Simulation summary

[r²SCAN] RhRaF6 in R-3m, No. 166, (11-20) surface, 3.8 Å film: net spin moment = 0.1 μB/atom
[r²SCAN] NiFeB2 in P2_1/m, No. 11, (010) surface, 7.5 Å film: net spin moment = 0.4 μB/atom
[HSE06] TiNi8 in I4/mmm, (100) surface, 7.4 Å film: net spin moment = 0.6 μB/atom
[r²SCAN] CoIr3Ru, film with its surfaces parallel to the (001) planes, about 10 Å thick (on the ordered crystal's own axes), with Rh for the outermost Ir (remark: doubtful): net spin moment = 0.3 μB/atom
[GGA-PBEsol] Cs2ScCoBr6 in P-3m1: net spin moment = 0.2 μB/atom
[rev-vdW-DF2] MnPd2O6 in P-31m: net spin moment = 0.3 μB/atom
[rVV10] FeCuSb, film with its surfaces parallel to the (100) planes, about 8 Å thick, with Au for the outermost Cu: net spin moment = 0.7 μB/atom
[BEEF-vdW] VMnRuZn in F-43m, (110) surface, 8.3 Å film (remark: doubtful): net spin moment = 0.6 μB/atom
[r²SCAN+rVV10] Co2SrSb2 in I4/mmm, No. 139, (101) surface, 12.0 Å film: net spin moment = 0.6 μB/atom
[HSE06] CuNi2Co in P4/mmm, No. 123, (110) surface, 3.5 Å film (remark: doubtful: the cells may be in different spin or electronic states, so their differences needn't come from the stated change): net spin moment = 1.0 μB/atom
[GGA-PBEsol] AuCoS2 in R-3m, (10-10) surface, 4.8 Å film: net spin moment = 0.1 μB/atom
[GGA-PBEsol] W2Cr4GeSi in P4/mmm: net spin moment = 0.3 μB/atom
[LDA] Mn2V2Cr3Ru in Pmmm: net spin moment = 0.2 μB/atom
[HSE06] OsScCa2O6 in P2_1/c, No. 14 (remark: not the ground state): net spin moment = 0.3 μB/atom
[GGA-PBEsol] Mn2Hf in P6_3/mmc, No. 194, (10-10) surface, 4.2 Å film: net spin moment = 1.2 μB/atom
[HSE06] Cu3NiPt2, film with its surfaces parallel to the (001) planes, about 11 Å thick (on the ordered crystal's own axes), with Ru for the outermost Cu: net spin moment = 0.7 μB/atom
[r²SCAN] AlFe3Ge, film with its surfaces parallel to the (10-11) planes, about 8 Å thick (on the ordered crystal's own axes), with Ga for the outermost Al: net spin moment = 1.4 μB/atom
[HSE06] Ni3Pt2CoFe in P2/m, No. 10: net spin moment = 1.2 μB/atom
[OFR2] Ga2Fe3 in R-3m, No. 166: net spin moment = 1.3 μB/atom
[HLE16] Nb2CuO6 in P-1, No. 2 (remark: not the ground state): net spin moment = 0.1 μB/atom
[v2-sregTM] Ni4Cr in I4/m, No. 87, (001) surface, 3.4 Å film: net spin moment = 1.3 μB/atom
[GGA-PBEsol] GaFeMn2 in Fm-3m, No. 225, (110) surface, 6.1 Å film: net spin moment = 2.0 μB/atom
[LDA] MoCoCaSrO6 in I-4, No. 82: net spin moment = 0.3 μB/atom
[N12] MnNi3La2Si4 in P-4m2, No. 115: net spin moment = 0.2 μB/atom
[HSEsol] FeGeOSe in Pca2_1, No. 29, two-dimensional crystal, 2 layers (remark: not the ground state): net spin moment = 1.0 μB/atom
[GGA-PBEsol] Ni3Cs2S4 in Fmmm, No. 69, (110) surface, 7.6 Å film: net spin moment = 0.1 μB/atom
[r²SCAN+D3(BJ)] Rh2BaF12 in P-1, No. 2, two-dimensional crystal, 1 layer: net spin moment = 0.3 μB/atom
[HSE06] Fe3B4 in Immm, No. 71, (010) surface, 5.9 Å film: net spin moment = 0.9 μB/atom
[GGA-PBEsol] Pt2CoPdNi12 in Fmm2: net spin moment = 0.7 μB/atom
[r²SCAN+rVV10] Cu5Ni2Co in R3m, No. 160, (11-20) surface, 6.2 Å film: net spin moment = 0.4 μB/atom
[GGA-PBEsol] OsK2Br6 in C2/m, No. 12, (001) surface, 17.8 Å film: net spin moment = 0.2 μB/atom
[HISS] CuCo5 in P-6m2, No. 187, (11-20) surface, 7.4 Å film (remark: doubtful: the run may have ended in a false, metastable or unconverged electronic or spin state): net spin moment = 1.6 μB/atom